According to r²SCAN, a Ga atom (bonded to 4 O; 3.50 Å from the defect) at an O vacancy holding one H (charge -1; as H on metal; the missing O was bonded to 1 In, 2 Ga and 1 Zn; nearest metals Ga at 1.8 Å, Ga at 2.1 Å, In at 2.3 Å, Zn at 2.4 Å and In at 3.7 Å) in amorphous form of InGaZnO₄ (remark: not checked against measurements; a learned potential made the glass; metals trap two of the electrons, and in HSE06 such forms are almost never as stable as charge +1; without the cell's charged background, about 0.2 eV higher per unit of positive charge; with the core hole its sign may differ) has an initial-state Ga 1s binding-energy shift (relative to its element's mean in the defect-free film) of 0.29 eV and an initial-state Ga 1s binding-energy shift (relative to the same atom without the defect) of 0.70 eV.